DFT-r2SCAN run on Al2Fe3Ge in P63/mmc, #194 finished: unit cell dimension a = 4.873 Å, unit-cell edge length c = 7.561 Å, mass density = 6.281 g/cm3, nearest-neighbor distance averaged over all atoms = 2.497 Å, shortest nearest-neighbor distance = 2.361 Å
DFT-r2SCAN run on Y4ScSe7 in Cm, P substituting for Se (site 5 of 7), 1 in 21 finished: unit cell dimension a = 13.16 Å, unit cell dimension b = 3.936 Å, unit-cell edge length c = 12.06 Å, ⟨d⟩ from the doped site to its 5 NNs = 2.803 Å, relative change in volume per atom = 0.068 %